First-principles data

formula, case, theory, remark, result
gaseous Ta(NtBu)H, name: (tert-butylimido)hydridotantalum, CCSD(T)//ωB97X-D3(BJ), not checked against measurements; spin-contaminated; lacks the spin-orbit correction, anion vertical electron detachment energy (VEDE) 1.18 eV
the gas-phase reaction Al(EtCp) → Al + EtCp, -, RPBE//PBE0-D3(BJ), not checked against measurements, ΔH_r(T = 298 K) 341.5 kJ mol⁻¹
"dimerized Si(100) (2×1) with a monolayer of Cl, one on each dimer atom", "Al atom (in C4H10AlO; bonded to O and C, and to Cl of the surface) of reacted AlMe2(OiPr) (split into C4H10AlClO (with Cl from the slab, with no bond to the surface) and CH3 (on Si)), coverage = 0.85/nm2", r2SCAN ΔSCF on r2SCAN+rVV10 geometries, "its lab check passed, but had no case like this; its calibration, in a metal, may not carry over; other products may be lower", "Al 2p3/2 BE (vs. E_vac of the adsorbate-free surface, one-point calibration to experiment) 79.58 eV"
short-circuited Al(110)/wurtzite AlN(0001)/Al(110) capacitor, "8 cation planes thick, fcc Al strained to fit the film, abrupt single-domain model, at the interface that the polarization points toward", r2SCAN+rVV10, not checked against measurements, number of film–electrode Al–Al contacts per unit area 9.6 per nm²; shortest contact length between film Al and electrode Al atoms 2.64 angstrom; average Al(film)–Al(electrode) contact distance 2.69 angstrom